## tetragonal ordered Mg<sub>0.25</sub>Zn<sub>0.75</sub>Se [I-42m, #121]
DFT (r2SCAN) results
density: 4.72 g/cm^3
decomposition energy (negative if stable): 11 meV per atom
atomisation energy per atom: 3.02 eV per atom

## monoclinic Cd<sub>2</sub>Sn<sub>2</sub>As<sub>3</sub>P [C2, #5]
DFT (r2SCAN) results
density: 5.40 g/cm^3
decomposition energy (negative if stable): 2 meV per atom
atomisation energy per atom: 2.78 eV per atom

## monoclinic BaSb<sub>2</sub>Se<sub>4</sub> [P2<sub>1</sub>/c, #14]
r2SCAN+rVV10 results
density: 5.59 g/cm^3
decomposition energy (negative if stable): -19 meV per atom
atomisation energy per atom: 3.60 eV per atom

## orthorhombic Rb<sub>7</sub>NbAs<sub>4</sub> [Pmn2<sub>1</sub>, #31]
r2SCAN+rVV10 results
density: 3.87 g/cm^3
decomposition energy (negative if stable): -28 meV per atom
atomisation energy per atom: 2.67 eV per atom

## monoclinic Mn<sub>2</sub>Ga<sub>2</sub>Sn [C2/m, #12]
DFT (r2SCAN) results
density: 6.85 g/cm^3
decomposition energy (negative if stable): 168 meV per atom
atomisation energy per atom: 3.09 eV per atom
D(E<sub>F</sub>): 0.34 per eV per atom

## monoclinic Cs<sub>2</sub>SiS<sub>3</sub> [C2/m, #12]
DFT (r2SCAN) results
density: 3.20 g/cm^3
decomposition energy (negative if stable): -45 meV per atom
atomisation energy per atom: 3.81 eV per atom

## monoclinic TiNb<sub>4</sub>C<sub>4</sub> [C2, #5]
DFT (r2SCAN) results
density: 7.07 g/cm^3
atomisation energy per atom: 7.49 eV per atom
D(E<sub>F</sub>): 0.365 per eV per atom

## rhombohedral GeSb<sub>2</sub>S<sub>4</sub> [R3m, #160]
vdW-DF-cx results
density: 4.66 g/cm^3
decomposition energy (negative if stable): 69 meV per atom

## monoclinic Zr<sub>15</sub>NiSi<sub>16</sub> [Cm, #8]
DFT (r2SCAN) results
density: 5.55 g/cm^3
decomposition energy (negative if stable): 77 meV per atom
atomisation energy per atom: 6.02 eV per atom
D(E<sub>F</sub>): 0.33 per eV per atom

## orthorhombic Li<sub>3</sub>GaGeO<sub>5</sub> [Pna2<sub>1</sub>, #33]
DFT (r2SCAN) results
density: 3.81 g/cm^3
decomposition energy (negative if stable): -5 meV per atom
atomisation energy per atom: 4.74 eV per atom

## HoSc15In16S48 [P1]
HSE06+D3 results
density: 3.89 g/cm^3
decomposition energy (negative if stable): 53 meV per atom

## triclinic Sr<sub>2</sub>Sc<sub>2</sub>(B<sub>2</sub>O<sub>5</sub>)(BO<sub>3</sub>)<sub>2</sub> [P-1, #2]
DFT (r2SCAN) results
density: 3.65 g/cm^3
decomposition energy (negative if stable): -1 meV per atom
atomisation energy per atom: 6.70 eV per atom

## hexagonal UNiGa [P-62m, #189]
DFT (r2SCAN) results
density: 11.70 g/cm^3
decomposition energy (negative if stable): -34 meV per atom
atomisation energy per atom: 4.72 eV per atom
D(E<sub>F</sub>): 0.51 per eV per atom
experiment: density = 11.6 g/cm³ (300 K)

## Y4TaN5 [I4]
DFT (r2SCAN) results
density: 7.36 g/cm^3
decomposition energy (negative if stable): 63 meV per atom
atomisation energy per atom: 6.61 eV per atom
D(E<sub>F</sub>): 0.22 per eV per atom

## monoclinic Na<sub>3</sub>AlSe<sub>3</sub> [P2<sub>1</sub>/c, #14]
r2SCAN+rVV10 results
density: 3.22 g/cm^3
decomposition energy (negative if stable): -20 meV per atom
atomisation energy per atom: 3.46 eV per atom

## galaxite (MnAl<sub>2</sub>O<sub>4</sub>)
r2SCAN+U results
density: 4.15 g/cm^3
decomposition energy (negative if stable): -35 meV per atom
experiment: density = 4.078 g/cm³ (galaxite, X-ray density)

## TiMoC2 [R-3m]
DFT (r2SCAN) results
density: 6.85 g/cm^3
decomposition energy (negative if stable): 109 meV per atom
atomisation energy per atom: 6.91 eV per atom
D(E<sub>F</sub>): 0.31 per eV per atom

## monoclinic Cs<sub>2</sub>Pb<sub>2</sub>Se<sub>3</sub> [C2/c, #15]
r2SCAN+rVV10 results
density: 5.98 g/cm^3
decomposition energy (negative if stable): 1 meV per atom
atomisation energy per atom: 3.25 eV per atom

## hexagonal HoCuGe [P6<sub>3</sub>mc, #186]
DFT (r2SCAN) results
density: 9.05 g/cm^3
decomposition energy (negative if stable): -60 meV per atom
D(E<sub>F</sub>): 0.13 per eV per atom

## triclinic Cd<sub>15</sub>Be<sub>8</sub>AuO<sub>24</sub> [P1, #1]
DFT (r2SCAN) results
density: 6.70 g/cm^3
decomposition energy (negative if stable): 115 meV per atom
atomisation energy per atom: 4.13 eV per atom

## orthorhombic TbAl [Cmcm, #63], non-spin-polarized
DFT (r2SCAN) results
density: 6.21 g/cm^3
D(E<sub>F</sub>): 0.989 per eV per atom
experiment: TbAl (Pbcm): density = 6.621 g/cm³ (X-ray density)

## Rh7Ir3 [C2/m]
DFT-PBEsol results
density: 15.77 g/cm^3
decomposition energy (negative if stable): 9 meV per atom
D(E<sub>F</sub>): 1.13 per eV per atom

## triclinic Gd<sub>8</sub>Al<sub>7</sub>SbO<sub>24</sub> [P-1, #2]
DFT (r2SCAN) results
density: 7.36 g/cm^3
decomposition energy (negative if stable): 108 meV per atom
atomisation energy per atom: 6.56 eV per atom

## Pd4Ag7Au [P1]
r2SCAN+rVV10 results
density: 11.85 g/cm^3
decomposition energy (negative if stable): -2 meV per atom
atomisation energy per atom: 3.74 eV per atom
D(E<sub>F</sub>): 0.26 per eV per atom